Computed values

amorphous InGaZnO4, O atom (bonded to 1 Ga and 2 Zn; to 2 Ga and 2 Zn without the defect; 1.68 Å from the defect) at interstitial H (charge -1; as a hydroxyl; nearest metals Ga at 2.2 Å, Zn at 2.3 Å, Ga at 2.7 Å, Ga at 2.7 Å and In at 3.0 Å) | DFT (r2SCAN) (remark: such values missed their lab check; a learned potential made the glass; metals trap two of the electrons, and in HSE06 such forms are almost never as stable as charge +1) | quadrupole coupling C_Q of ¹⁷O 4.21 MHz | field-gradient asymmetry η 0.79